Computed values

[HSE06] IrPdCuGa (F-43m), +2% equibiaxial strain in (001): volume = 13.7 Å³/atom